Simulation summary

[HISS + one-dimensional multiphonon theory with HSE06 coupling] wurtzite gallium nitride (P6_3mc), zinc incorporated on the gallium sublattice complexed with cadmium incorporated on the gallium sublattice, net magnetization 2 μB (q = 0), 1 μB (q = -1) (remark: from an extrapolated curve; near or past the s-wave limit, so it only shows fast capture; such values missed their lab check badly, and real capture can be far faster): direct nonradiative multiphonon hole capture cross section at room temperature, initial charge state -1 = 2.6e-13 cm²
[HSE06 on r2SCAN geometries] amorphous In-Ga-O with In:Ga = 1:2, O atom (bonded to 3 Ga at 1.84 to 1.98 Å), quenched structure 4, no defects (remark: such values missed their lab check; a learned potential made the glass): ¹⁷O NMR quadrupolar coupling parameter C_Q = 6.01 MHz
[r²SCAN] calcium-doped tetragonal Hf0.5Zr0.5O2 (space group P42/nmc) with Ca on 6.25% of its cation sites and compensating vacancies on 3.12% of its O sites, in-plane lattice fixed to the polar phase's (111) plane at 0% biaxial strain, most stable orientation of this phase, one Hf15Zr15Ca2O62 special quasirandom structure (remark: the same calculation in r2SCAN+rVV10 missed its lab check; the tetragonal cell is distorted, and is tetragonal only on average): energy above the polar Pca2_1 film = -11.8 meV per formula unit
[PBEsol] solute Hf at a Σ = 3 (110) twist boundary in BCC Mo, Γ = 1/0.84 atoms/nm² (remark: the same calculation in r2SCAN missed its lab check): impurity segregation energy from substitutional solution in bulk molybdenum, energetically most favourable site (negative if bound) = 0.06 eV
[r²SCAN] molybdenum monocarbide (MoC) (P-6m2), vanadium diffusion via vacancies, substituting for Mo, as a complex with a vacant Mo site (remark: not checked against measurements): solute–vacancy binding energy (positive = attractive) = 0.12 eV
[DD-PBE0 on HSE06 geometries] hafnium oxide (HfO2) (Pca2_1), lutetium incorporated on the hafnium sublattice, charge +1, spin 1, about C1 symmetry, nucleus: Lu with 7 O at 2.13 to 2.39 Å, part of the defect, 2.35 Å from the atom with the most spin (remark: a lower, rearranged state exists; the electron may be partly the host's own): Voronoi spin population of the atom = 0.006 electrons
[rev-vdW-DF2] amorphous SiO2 with a surface OH density of 4.1 nm⁻², band of the Si-O stretch of OH bonded to Si (the lower in wavenumber of 2 such; 2 modes per cell) at the reacting site after the step O-H* + SiMe3(OEt) → O-SiMe2(OEt)* + CH4, 1.5 nm² surface cell (remark: not checked against measurements; one small patch, and a learned potential made the glass; the product may have lower forms): infrared band strength per cell for out-of-plane polarisation = 35 km/mol
[r2SCAN+rVV10//rev-vdW-DF2] loss of SiH3 from adsorbed Si3H8, giving SiH3SiH2* and SiH3*, on Si-terminated NbSi2(10-12) already carrying 3.9 N(CH3)2 per nm², supercell area of 1.53 nm² (remark: the same calculation in rev-vdW-DF2 missed its lab check on clean surfaces' barriers; an adsorbed state may be short-lived; it may split as it lands; the surface itself rearranges; the layer rearranges into a higher form than its reference, and a lower one may exist; only an estimate, as no saddle converged): E_a from the adsorbed reactant = 0.50 eV
[r2SCAN+rVV10] amorphous phase of HfSiO4, reaction Si-O + CH3OH → Si-OCH3 + H-O of one molecule with one Si-O bond, single bond site chosen for a low-lying transition state (Si–O, 1.6 Å), Si attacked with 4 O bonded, O leaving with 1 Si and 1 Hf bonded at 151° to the bond, at the transition state (remark: a learned potential made the glass; the attacked bond doesn't fully break): ν_imag (rest of the glass frozen) = 699 cm^-1, r(Si_attacked–O_leaving) = 1.73 Å, Si–O distance (attacked atom to the molecule's O) = 1.79 Å, distance between the O of the molecule and the transferred H = 1.32 Å, internuclear distance r from the migrating H to the leaving-group O = 1.14 Å
[r2SCAN with half a core hole] amorphous In-Ga-O with In:Ga = 2:1, O atom (neighbours In at 2.07 Å (which has 5 O), In at 2.11 Å (7 O), In at 2.27 Å (7 O), In at 2.42 Å (6 O)), quenched structure 5, no defects, broadening of 1 eV, energy axis shifted so the ZnO peak matches experiment (remark: not checked against measurements; a learned potential made the glass): O K-edge absorption cross section at the 1st of 3 peaks = 1.04 Mb, O K-edge XANES peak height (absolute cross section, 2nd of 3 peaks) = 0.95 Mb, oxygen K-edge X-ray absorption cross section at peak 3 of 3 = 0.58 Mb
[r2SCAN+rVV10 on rescaled r2SCAN geometries] Ta (Im-3m), P trapped at a vacancy, vacancies in equilibrium, under 1 bar of P2, if no compound forms (remark: not checked against measurements; beyond the dilute limit, so only a formal value): base-10 logarithm of the solid solubility of phosphorus at 100 °C in atoms per matrix atom = 19.6, base-10 logarithm of the solid solubility of phosphorus at 400 °C in atoms per matrix atom = 9.2, base-10 logarithm of the solid solubility of phosphorus at 800 °C in atoms per matrix atom = 4.5
[r2SCAN+rVV10] BaF2 (111) surface, reaction Ba* + 2 F* + C2H6(g) → Ba vacancy + BaF(C2H5)(g) + HF(g) at a top Ba atom (originally bonded to 7 F), 1.48 nm² supercell (remark: this method missed its lab check on which materials etch): energy change of the overall reaction per etched atom = 8.91 eV
[r2SCAN on r2SCAN+rVV10 geometries] pristine cobalt (0001) substrate, S atom (bonded to 2 C, and to Co of the surface) of intact adsorbed thiophene, surface coverage 1.19 nm⁻² (remark: at best metastable, as a reacted form is lower): ground-state Bader charge of S = 0.09 e, atoms-in-molecules (AIM) charge on S with the core vacancy present and its charge counted = -0.10 e, ΔN_Bader of the adsorbate (core-hole state minus ground state, overestimates charge transfer) = 0.84
[r²SCAN] amorphous In-Ga-Zn oxide (In:Ga:Zn = 3:2:1), O atom (bonded to 2 In and 2 Ga; 2.69 Å from the defect) at an O vacancy (charge 0; the missing O was bonded to 2 In and 2 Ga; nearest metals Ga at 1.7 Å, Ga at 1.8 Å, In at 2.0 Å, In at 2.4 Å and In at 3.5 Å) (remark: not checked against measurements; a learned potential made the glass; includes a lasting rearrangement of the glass; with the core hole its sign may differ): O 1s binding energy shift in the initial-state approximation, relative to the O mean in the pristine film = 0.43 eV, initial-state contribution to the O 1s binding energy shift, referenced to the same atom with no defect present = 0.08 eV
[rev-vdW-DF2] the reaction Al(N(CH3)2)F2* → AlF2* + N(CH3)2* on Al-terminated D023-ZrAl3(110) (remark: this method puts whole depositions too far uphill): energy of reaction with all species adsorbed separately = 0.08 eV
[PBEsol on HSE06 geometries] w-aluminum nitride, hafnium incorporated on the aluminum sublattice complexed with gallium incorporated on the aluminum sublattice, charge 0, spin 1/2, about C1 symmetry, nucleus: Al with 4 N at 1.87 to 1.89 Å, 3.27 Å from the atom with the most spin: ²⁷Al C_Q = 1.32 MHz, Voronoi spin population of the atom = 0.010 electrons